{"compound": "LiInP2O6", "space_group": "C2, No. 5", "method": "LDA", "electron effective mass [m_e]": 0.68}
{"compound": "Na2MoO4", "space_group": "Fd-3m", "system": "+1% uniaxial strain along [001]", "method": "r2SCAN", "remark": "doubtful", "electron effective mass [m_e]": 4.87}
{"compound": "hexagonal BN", "system": "+1.2% biaxial strain parallel to (0001)", "method": "r2SCAN", "electron effective mass [m_e]": 0.54}
{"compound": "α-NaS", "space_group": "P-62m", "system": "+2% uniaxial strain along [11-20]", "method": "PBE", "electron effective mass [m_e]": 0.36}
{"compound": "SiGe3O8", "space_group": "C2, No. 5", "method": "PBEsol", "electron effective mass [m_e]": 0.50}
{"compound": "Sn3Si2GeSe12", "space_group": "P2, No. 3", "system": "under 2.5 GPa pressure", "method": "PBEsol", "electron effective mass [m_e]": 0.65}
{"compound": "HfZr2TiO8 (hafnium zirconium titanium oxide)", "space_group": "Pm, No. 6", "system": "-1.5% biaxial strain parallel to (001)", "method": "PBEsol", "electron effective mass [m_e]": 1.21}
{"compound": "2H-MoTe2", "space_group": "P63/mmc", "method": "PBEsol", "electron effective mass [m_e]": 0.48}
{"compound": "AlGaP2S8", "space_group": "C2", "method": "r2SCAN", "electron effective mass [m_e]": 0.79}
{"compound": "Na2La2Zr3O10 (sodium lanthanum zirconium oxide)", "space_group": "I4/mmm, No. 139", "method": "PBEsol", "electron effective mass [m_e]": 1.02}
{"compound": "YScGaN3 (yttrium scandium gallium nitride)", "space_group": "Imm2, No. 44", "system": "under 15 GPa pressure", "method": "PBEsol", "electron effective mass [m_e]": 0.32}
{"compound": "NaRb3H4 (sodium rubidium hydride)", "space_group": "Pmmm, No. 47", "system": "-0.5% [010] uniaxial strain", "method": "LDA", "electron effective mass [m_e]": 0.44}
{"compound": "Rb2PbSnBr6", "space_group": "P4/mmm", "method": "PBE", "electron effective mass [m_e]": 0.18}
{"compound": "Mg3Zn2Cd3Te8 (magnesium zinc cadmium telluride)", "space_group": "Pm, No. 6", "method": "PBE", "electron effective mass [m_e]": 0.10}
{"compound": "Rb3NbO8 (rubidium niobium oxide)", "space_group": "I-42m, No. 121", "system": "(100)-plane biaxial strain: -1.5%, cell clamped out of plane", "method": "PBE", "electron effective mass [m_e]": 2.24}
{"compound": "RbKBrI", "space_group": "P4/mmm", "system": "+3.6% biaxial strain in the (001) plane", "method": "PBE+D3", "electron effective mass [m_e]": 0.38}
{"compound": "InScAlAs3 (indium scandium aluminum arsenide)", "space_group": "Imm2, No. 44", "method": "PBE", "electron effective mass [m_e]": 0.14}
{"compound": "AlCuSi2O6", "space_group": "C2/c, No. 15", "method": "PBEsol", "electron effective mass [m_e]": 0.66}
{"compound": "W2MoO9 (tungsten molybdenum oxide)", "space_group": "P-3m1, No. 164", "system": "-1.6% [0001] uniaxial strain", "method": "PBEsol", "remark": "doubtful: the gap is so narrow that the bands may be inverted", "electron effective mass [m_e]": 0.22}
{"compound": "LaY2AlO6 (lanthanum yttrium aluminum oxide)", "space_group": "P3m1, No. 156", "method": "PBEsol", "electron effective mass [m_e]": 0.58}
{"compound": "Ba3Sn2TiO9", "space_group": "P4/mmm", "system": "+1.6% biaxial strain in the (100) plane, other dimensions held", "method": "PBEsol", "electron effective mass [m_e]": 0.23}
{"compound": "MgCl2 (magnesium chloride)", "system": "nanosheet", "method": "PBEsol", "electron effective mass [m_e]": 0.39}
{"compound": "W2Se3Te", "space_group": "P3m1, No. 156", "system": "+1% biaxial strain parallel to (0001)", "method": "rev-vdW-DF2", "remark": "doubtful", "electron effective mass [m_e]": 0.49}
{"compound": "Be3CS", "space_group": "P3m1, No. 156", "method": "PBE+D2", "remark": "doubtful", "electron effective mass [m_e]": 0.37}
{"compound": "Li4PCl", "space_group": "R-3m, No. 166", "method": "WC", "electron effective mass [m_e]": 0.32}
{"compound": "ideal beta-cristobalite GeO2", "space_group": "Fd-3m", "method": "r2SCAN", "electron effective mass [m_e]": 0.34}
{"compound": "GaBP2", "space_group": "P3m1, No. 156", "system": "+1.6% biaxial strain parallel to (0001)", "method": "PBEsol", "electron effective mass [m_e]": 0.33}
{"compound": "Ge2SbScTe5", "space_group": "P3m1, No. 156", "system": "under uniaxial strain of +2% in the [1-100] direction, other dimensions fixed", "method": "rev-vdW-DF2", "remark": "doubtful", "electron effective mass [m_e]": 0.17}
{"compound": "BaSc2TiO6", "space_group": "R32", "method": "PBE+U+D3(BJ)-ATM", "electron effective mass [m_e]": 1.07}
{"compound": "Sc4GeO8", "space_group": "C2/m, No. 12", "method": "PBEsol", "electron effective mass [m_e]": 0.82}
{"compound": "Sr2HfSnO6 (strontium hafnium tin oxide)", "space_group": "P4/mmm, No. 123", "method": "PBE", "electron effective mass [m_e]": 0.32}
{"compound": "Sc2GaAlO6 (scandium gallium aluminum oxide)", "space_group": "Cm, No. 8", "system": "at the lattice parameters of In2GaAlO6", "method": "r2SCAN+rVV10", "electron effective mass [m_e]": 0.46}